| crystal | symmetry | case | functional | remark | volume [Å3/atom] |
|---|---|---|---|---|---|
| Cu4CdSi2S7 | C2 | - | r2SCAN meta-GGA | - | 18 |
| Ag<sub>2</sub>LiPt<sub>9</sub> | #164 | (0001) in-plane biaxial strain of +1.6% | DFT (PBEsol) | - | 15 |
| HfO<sub>10</sub>V<sub>2</sub>W | #75 | - | r2SCAN meta-GGA | doubtful: the cell's symmetry or starting geometry may have kept it from a lower structure | 13 |
| Ag<sub>3</sub>Ni<sub>2</sub>Y<sub>3</sub> | #189 | (0001) in-plane biaxial strain of +2% | r2SCAN meta-GGA | - | 21 |